{"formula": "ordered Si₀.₅Ge₀.₅", "sg": "R3̄m, rhombohedral", "xc": "GGA-PBE", "wavenumber of the lowest-lying optical phonon at the Brillouin zone centre (negative if imaginary) [cm⁻¹]": 86.04}
{"formula": "ordered GaP₀.₅As₀.₂₅Sb₀.₂₅", "sg": "Amm2, orthorhombic", "xc": "GFN1-xTB (tight binding)", "wavenumber of the lowest-lying optical phonon at the Brillouin zone centre (negative if imaginary) [cm⁻¹]": 35.33}
{"formula": "Mg₃Ge₂O₇", "sg": "Cmc2₁, orthorhombic", "xc": "MACE-MPA-0 (machine-learned potential)", "wavenumber of the lowest-lying optical phonon at the Brillouin zone centre (negative if imaginary) [cm⁻¹]": 74.03}
{"formula": "ZnSiN2", "sg": "R3m", "case": "-0.8% biaxial strain in the (0001) plane", "xc": "PET-MAD-S 1.6 (machine-learned potential)", "wavenumber of the lowest-lying optical phonon at the Brillouin zone centre (negative if imaginary) [cm⁻¹]": 180.1}